Calculated properties

At the r2SCAN+rVV10 level, the reaction Si-H* + Zr(NEtMe)4 → Si-NEtMe* + ZrH(NEtMe)3 (ligand's swap with surface hydrogen) on Si(100)-(2×1):H (one H per dimer atom) (1.18 nm² cell) (remark: crowded by its periodic images; the saddle covers only part of the step) shows a saddle-point distance R(Si···N) of the bond formed in the reaction of 2.44 Å, a saddle-point distance R(Zr···H) of the bond formed in the reaction of 2.22 Å, a TS bond length of the scissile Si-H bond of 1.51 Å and a TS bond length of the scissile Zr-N bond of 2.19 Å.